Computed values

hexagonal LaAl₃C₃ (space group No. 194) by PBEsol => electronic density of states near the Fermi level (within about 0.4 eV) 0.181 states/eV per atom, GH 118.6 GPa, isotropic Young's modulus in the Voigt–Reuss–Hill (VRH) scheme 281.0 GPa, stiffness matrix element C11 292.6 GPa, stiffness matrix element C12 74.38 GPa, stiffness matrix element C13 70.76 GPa
monoclinic Pt₄Se₇Te (space group No. 8) by r2SCAN+D3(BJ) => electronic density of states near the Fermi level (within about 0.4 eV) 0.250 states/eV per atom
monoclinic Ru₃AuAlB₇ (space group No. 6), -2% biaxial strain in the (001) plane by PBE => electronic density of states near the Fermi level (within about 0.4 eV) 0.251 states/eV per atom
tetragonal Ta₅Ge₃ (space group No. 140), +0.5% biaxial strain in the (001) plane by r2SCAN => electronic density of states near the Fermi level (within about 0.4 eV) 0.351 states/eV per atom, energy difference ΔE with respect to the unstrained lattice 0.977 meV per atom, mean biaxial stress (tension positive) 1.920 GPa
orthorhombic TaWMo₂Se₈ (space group No. 25), +1.5% biaxial strain in the (010) plane by r2SCAN+D3(BJ) => electronic density of states near the Fermi level (within about 0.4 eV) 0.224 states/eV per atom, energy difference ΔE with respect to the unstrained lattice 6.186 meV per atom, mean biaxial stress (tension positive) 3.201 GPa
orthorhombic V₂HfMoS₈ (space group No. 65) by PBEsol => electronic density of states near the Fermi level (within about 0.4 eV) 0.684 states/eV per atom, spin polarization near the Fermi level 8.48 %, maximum local spin moment 0.513 μB
orthorhombic Hf₂NbN₃ (space group No. 65) by LDA (remark: doubtful) => electronic density of states near the Fermi level (within about 0.4 eV) 0.368 states/eV per atom
HfZrN (space group Pm), +1.5% biaxial strain in the (001) plane by optB88-vdW => electronic density of states near the Fermi level (within about 0.4 eV) 0.525 states/eV per atom
trigonal InGaSe₂Te (space group No. 156) by rev-vdW-DF2 => electronic density of states near the Fermi level (within about 0.4 eV) 0.351 states/eV per atom
trigonal Sn₂Re₂SeTe₇ (space group No. 156) by LDA => electronic density of states near the Fermi level (within about 0.4 eV) 0.649 states/eV per atom
monoclinic Sn₄SSe₄Te₃ (space group No. 6) by optB86b-vdW => electronic density of states near the Fermi level (within about 0.4 eV) 0.404 states/eV per atom
trigonal TaTi₃Se₈ (space group No. 164), +2.4% biaxial strain in the (0001) plane by GFN1-xTB (tight binding) (remark: doubtful: it relaxed to a cell whose proportions differ from the given one's by over 8%) => electronic density of states near the Fermi level (within about 0.4 eV) 0.953 states/eV per atom, energy difference ΔE with respect to the unstrained lattice 8.219 meV per atom, mean biaxial stress (tension positive) 2.413 GPa
hexagonal Li₉Ge₄ (space group No. 194) by revTPSS => electronic density of states near the Fermi level (within about 0.4 eV) 0.203 states/eV per atom
orthorhombic Sb₃B₅N₈ (space group No. 25), at 1 GPa by rev-vdW-DF2 => electronic density of states near the Fermi level (within about 0.4 eV) 0.329 states/eV per atom
orthorhombic Ta₂C₃ (space group No. 62), on the lattice of Ta2N3 by LAK => electronic density of states near the Fermi level (within about 0.4 eV) 0.360 states/eV per atom
rutile-type tungsten dioxide by AM05 (remark: doubtful) => electronic density of states near the Fermi level (within about 0.4 eV) 0.241 states/eV per atom
L10 PtPd by PBE (remark: doubtful) => electronic density of states near the Fermi level (within about 0.4 eV) 1.606 states/eV per atom, relative energy vs. R3̄m ordering 8.037 meV per atom
trigonal As₂AlB₃N₆ (space group No. 156), at 4 GPa by GFN1-xTB (tight binding) => electronic density of states near the Fermi level (within about 0.4 eV) 0.231 states/eV per atom
monoclinic CoNi₃Si₈ (space group No. 12), -1% biaxial strain in the (100) plane by r2SCAN => electronic density of states near the Fermi level (within about 0.4 eV) 0.157 states/eV per atom
trigonal PbSi₅C₃Ge₃ (space group No. 156) by rev-vdW-DF2 => electronic density of states near the Fermi level (within about 0.4 eV) 0.283 states/eV per atom
β-brass (CuZn) by PBE => electronic density of states near the Fermi level (within about 0.4 eV) 0.251 states/eV per atom
orthorhombic HfZrNb₂O₈ (space group No. 38) by r2SCAN (remark: doubtful: the average over energy may be far from the value at the Fermi level itself, and can even change the other way) => electronic density of states near the Fermi level (within about 0.4 eV) 0.565 states/eV per atom
titanium aluminum carbide 312 MAX phase, +1% biaxial strain in the (0001) plane by PBEsol => electronic density of states near the Fermi level (within about 0.4 eV) 0.320 states/eV per atom, energy difference ΔE with respect to the unstrained lattice 3.128 meV per atom, mean biaxial stress (tension positive) 4.015 GPa
Sn (space group Cmcm) by LDA => electronic density of states near the Fermi level (within about 0.4 eV) 0.101 states/eV per atom
TaNbC2 (space group P-6) by r2SCAN => electronic density of states near the Fermi level (within about 0.4 eV) 0.530 states/eV per atom
rhombohedral Pt₄Bi₇Sb (space group No. 146), +5.4% shear strain between [1-100] and [11-20] by r2SCAN => electronic density of states near the Fermi level (within about 0.4 eV) 0.341 states/eV per atom
geversite (platinum diantimonide) by optB88-vdW => electronic density of states near the Fermi level (within about 0.4 eV) 0.223 states/eV per atom
monoclinic Ni₂PAsS₂ (space group No. 4), -2% biaxial strain in the (001) plane by PBE => electronic density of states near the Fermi level (within about 0.4 eV) 0.501 states/eV per atom, energy difference ΔE with respect to the unstrained lattice 9.284 meV per atom, mean biaxial stress (tension positive) -5.067 GPa
TaVN2 (space group P3m1), -3% uniaxial strain along [0001] by LDA (VWN) => electronic density of states near the Fermi level (within about 0.4 eV) 0.556 states/eV per atom
orthorhombic YMn₂GeC (space group No. 63), spins ferromagnetic by optB86b-vdW => electronic density of states near the Fermi level (within about 0.4 eV) 0.658 states/eV per atom, spin polarization near the Fermi level -4.55 %, maximum local spin moment 1.362 μB
La-123 (La-123), +1.6% biaxial strain in the (001) plane by r2SCAN (remark: doubtful) => electronic density of states near the Fermi level (within about 0.4 eV) 0.312 states/eV per atom
Ta2Pt2SSe7 (space group Pm) by optB88-vdW => electronic density of states near the Fermi level (within about 0.4 eV) 0.359 states/eV per atom